{"formula": "clean cobalt (0001) surface", "case": "reaction C6H17N2Si* + H2 → SiMe2(NMe2)2 + H* at a full inhibitor layer of bis(dimethylamino)dimethylsilane (bound by SiMe2(NMe2)2 → SiC6H17N2* + ½ H2; 0.7 per nm²), 1.47 nm² cell, gas at 10 Pa", "xc": "transition-state theory on rev-vdW-DF2//r2SCAN+rVV10", "remark": "r2SCAN+rVV10 missed its lab check on layers' densities and losses; a higher saddle may lie on the way; includes a rearrangement of the surface", "common logarithm of the net per-site reaction rate in s⁻¹ at 150 °C, competition from other reactions ignored": 2.0, "common logarithm of the net per-site reaction rate in s⁻¹ at 250 °C, competition from other reactions ignored": 2.6, "common logarithm of the net per-site reaction rate in s⁻¹ at 350 °C, competition from other reactions ignored": 3.1, "common logarithm of the net per-site reaction rate in s⁻¹ at 450 °C, competition from other reactions ignored": 3.4}
{"formula": "clean copper (111) surface", "case": "reaction Hf(NMe2)4 → Hf(NMe2)3* + NMe2* (Hf(NMe2)4 = tetrakis(dimethylamido)hafnium) at a full inhibitor layer of hexanethiol (bound by HexSH → C6H13S* + ½ H2; 6.1 per nm²), less one molecule per cell,, 1.48 nm² cell, gas at 10 Pa", "xc": "transition-state theory on rev-vdW-DF2//r2SCAN+rVV10", "remark": "not checked against measurements; a surface atom is drawn up, over an unknown barrier; from a constrained structure, not a true saddle; its electronic state is in doubt; the final products' energy is unknown; with estimated vibrations", "common logarithm of the net per-site reaction rate in s⁻¹ at 150 °C, competition from other reactions ignored": -50.7, "common logarithm of the net per-site reaction rate in s⁻¹ at 250 °C, competition from other reactions ignored": -42.0, "common logarithm of the net per-site reaction rate in s⁻¹ at 350 °C, competition from other reactions ignored": -36.1}
{"formula": "H-terminated Si(100)-(2×1), one H per surface dimer atom", "case": "reaction pyridine → C5H5N* (in which the surface's Si-Si bond parts), 1.18 nm² cell, gas at 10 Pa", "xc": "transition-state theory on HSE06-D3(BJ)//r2SCAN+rVV10", "remark": "r2SCAN+rVV10 missed its lab check on sticking probabilities; the product can fall back, so it assumes a further step that takes 1 s", "common logarithm of the net per-site reaction rate in s⁻¹ at 150 °C, competition from other reactions ignored": -11.8, "common logarithm of the net per-site reaction rate in s⁻¹ at 250 °C, competition from other reactions ignored": -12.1, "common logarithm of the net per-site reaction rate in s⁻¹ at 350 °C, competition from other reactions ignored": -12.3, "common logarithm of the net per-site reaction rate in s⁻¹ at 450 °C, competition from other reactions ignored": -12.4}
{"formula": "a-Si2N2O (NH2: 1.7 nm⁻², OH: 3.4 nm⁻², NH: 3.4 nm⁻²)", "case": "reaction NH2* + BuSH → SBu* + NH3 (BuSH = butanethiol), 1.18 nm² cell, gas at 10 Pa", "xc": "transition-state theory on rev-vdW-DF2//r2SCAN+rVV10", "remark": "this method missed its lab check on sticking probabilities; its edge-sharing tetrahedra may be unusually reactive; one patch of a glass that a learned potential made; the slab has a lower form", "common logarithm of the net per-site reaction rate in s⁻¹ at 150 °C, competition from other reactions ignored": -8.5, "common logarithm of the net per-site reaction rate in s⁻¹ at 250 °C, competition from other reactions ignored": -7.1, "common logarithm of the net per-site reaction rate in s⁻¹ at 350 °C, competition from other reactions ignored": -6.2, "common logarithm of the net per-site reaction rate in s⁻¹ at 450 °C, competition from other reactions ignored": -5.5}
{"formula": "clean ruthenium (0001) surface", "case": "reaction [C4H9S]* + Ru(EtCp)(dmpd) → dmpd* + [C4H9S]Ru(EtCp) (Ru(EtCp)(dmpd) = (2,4-dimethylpentadienyl)(ethylcyclopentadienyl)ruthenium) at a full inhibitor layer of butanethiol (bound by BuSH → C4H9S* + ½ H2; 5.7 per nm²), 1.57 nm² cell, gas at 10 Pa", "xc": "transition-state theory on optB88-vdW//r2SCAN+rVV10", "remark": "not checked against measurements; from a constrained structure, not a true saddle; the final products' energy is unknown; with estimated vibrations", "common logarithm of the net per-site reaction rate in s⁻¹ at 150 °C, competition from other reactions ignored": -78.9, "common logarithm of the net per-site reaction rate in s⁻¹ at 250 °C, competition from other reactions ignored": -64.0, "common logarithm of the net per-site reaction rate in s⁻¹ at 350 °C, competition from other reactions ignored": -53.9}
{"formula": "amorphous HfO2 surface with an OH density of 6.7 nm⁻²", "case": "reaction Hf(NMe2)4 → HfC8H24N4(H)* (in which the surface's O-H bond parts, with what it took from the surface in brackets; Hf(NMe2)4 = tetrakis(dimethylamido)hafnium) at a full inhibitor layer of bis(dimethylamino)dimethylsilane (bound by SiMe2(NMe2)2 + H* → SiC4H12N* + C2H7N; 1.7 per nm²), 1.19 nm² cell, gas at 10 Pa", "xc": "transition-state theory on HSE06-D3(BJ)//r2SCAN+rVV10", "remark": "not checked against measurements; a product has no bond to the surface, and might desorb; one patch of a glass that a learned potential made; the product can fall back, so it assumes a further step that takes 1 s; with estimated vibrations", "common logarithm of the net per-site reaction rate in s⁻¹ at 150 °C, competition from other reactions ignored": -18.7, "common logarithm of the net per-site reaction rate in s⁻¹ at 250 °C, competition from other reactions ignored": -19.1, "common logarithm of the net per-site reaction rate in s⁻¹ at 350 °C, competition from other reactions ignored": -19.4}
{"formula": "amorphous Al2O3 surface with an OH density of 7.2 nm⁻²", "case": "reaction MoF6 → MoF5* + F* at a full inhibitor layer of bis(dimethylamino)dimethylsilane (bound by SiMe2(NMe2)2 + H* → SiC4H12N* + C2H7N; 1.8 per nm²), 1.11 nm² cell, gas at 10 Pa", "xc": "transition-state theory on optB88-vdW//r2SCAN+rVV10", "remark": "not checked against measurements; from a constrained structure, not a true saddle; in the adsorbed product the ligand only bridges to the surface; one patch of a glass that a learned potential made; other bonds change too; the slab has a lower form; the top may be a constrained point on the way into the layer; with estimated vibrations", "common logarithm of the net per-site reaction rate in s⁻¹ at 250 °C, competition from other reactions ignored": 3.1, "common logarithm of the net per-site reaction rate in s⁻¹ at 400 °C, competition from other reactions ignored": 2.5, "common logarithm of the net per-site reaction rate in s⁻¹ at 550 °C, competition from other reactions ignored": 0.2}
{"formula": "a-Si3N4 surface bearing 4.3 NH2 groups and 4.3 NH groups per nm²", "case": "reaction toluidine → C7H8N* + H* (by N-H scission, opening one of the surface's Si-N bonds; toluidine = p-toluidine), 1.16 nm² cell, gas at 10 Pa", "xc": "transition-state theory on ωB97M-V//r2SCAN+rVV10", "remark": "r2SCAN+rVV10 missed its lab check on sticking probabilities; its edge-sharing tetrahedra may be unusually reactive; one patch of a glass that a learned potential made; the slab has a lower form", "common logarithm of the net per-site reaction rate in s⁻¹ at 150 °C, competition from other reactions ignored": -10.6, "common logarithm of the net per-site reaction rate in s⁻¹ at 250 °C, competition from other reactions ignored": -8.9, "common logarithm of the net per-site reaction rate in s⁻¹ at 350 °C, competition from other reactions ignored": -7.8, "common logarithm of the net per-site reaction rate in s⁻¹ at 450 °C, competition from other reactions ignored": -7.0}
{"formula": "bare W(110)", "case": "reaction AlMe3 → C3H8Al* + H* (by C-H scission; AlMe3 = trimethylaluminium) at a full inhibitor layer of (dimethylamino)trimethylsilane (bound by SiMe3(NMe2) → SiC5H14N* + ½ H2; 2.0 per nm²), 1.48 nm² cell, gas at 10 Pa", "xc": "transition-state theory on optB88-vdW//r2SCAN+rVV10", "remark": "not checked against measurements; from a constrained structure, not a true saddle; other bonds change too; the top may be a constrained point on the way into the layer; with estimated vibrations", "common logarithm of the net per-site reaction rate in s⁻¹ at 150 °C, competition from other reactions ignored": 2.9, "common logarithm of the net per-site reaction rate in s⁻¹ at 250 °C, competition from other reactions ignored": 2.4, "common logarithm of the net per-site reaction rate in s⁻¹ at 350 °C, competition from other reactions ignored": 2.1}
{"formula": "clean (100)-oriented TiN surface", "case": "reaction RuO4 → RuO3* + O* at a full inhibitor layer of isopropanol (bound by iPrOH → C3H7O* + ½ H2; 5.0 per nm²), 1.78 nm² cell, gas at 10 Pa", "xc": "transition-state theory on r2SCAN+rVV10", "remark": "not checked against measurements; from a constrained structure, not a true saddle; its electronic state is in doubt; other bonds change too; the product can fall back, so it assumes a further step that takes 1 s; with estimated vibrations", "common logarithm of the net per-site reaction rate in s⁻¹ at 150 °C, competition from other reactions ignored": -7.5, "common logarithm of the net per-site reaction rate in s⁻¹ at 250 °C, competition from other reactions ignored": -5.9, "common logarithm of the net per-site reaction rate in s⁻¹ at 350 °C, competition from other reactions ignored": -4.8}
{"formula": "amorphous MoO3 with 4.1 OH/nm² (model of the native oxide on Mo)", "case": "reaction O-[C6H11]* + MoO2Cl2 → O-MoO2Cl* + [C6H11]Cl at a full inhibitor layer of 3-hexyne (bound by hexyne + H* → C6H11*; 2.7 per nm²), less one molecule per cell,, 1.46 nm² cell, gas at 10 Pa", "xc": "transition-state theory on optB88-vdW//r2SCAN+rVV10", "remark": "not checked against measurements; an unconfirmed saddle; one patch of a glass that a learned potential made; with estimated vibrations", "common logarithm of the net per-site reaction rate in s⁻¹ at 250 °C, competition from other reactions ignored": -14.0, "common logarithm of the net per-site reaction rate in s⁻¹ at 400 °C, competition from other reactions ignored": -11.1, "common logarithm of the net per-site reaction rate in s⁻¹ at 550 °C, competition from other reactions ignored": -9.2}
{"formula": "amorphous Ta2O5 surface with an OH density of 4.7 nm⁻²", "case": "reaction C5H7O2* + H2 → Hacac + H* at a full inhibitor layer of acetylacetone (enol) (bound by Hacac + OH* → C5H7O2* + H2O; 3.1 per nm²), 1.27 nm² cell, gas at 10 Pa", "xc": "transition-state theory on HSE06-D3(BJ)//r2SCAN+rVV10", "remark": "r2SCAN+rVV10 missed its lab check on layers' densities and losses; one patch of a glass that a learned potential made; the loss may only thin the layer; the slab has a lower form", "common logarithm of the net per-site reaction rate in s⁻¹ at 150 °C, competition from other reactions ignored": -15.2, "common logarithm of the net per-site reaction rate in s⁻¹ at 250 °C, competition from other reactions ignored": -10.6, "common logarithm of the net per-site reaction rate in s⁻¹ at 350 °C, competition from other reactions ignored": -7.5, "common logarithm of the net per-site reaction rate in s⁻¹ at 450 °C, competition from other reactions ignored": -5.3}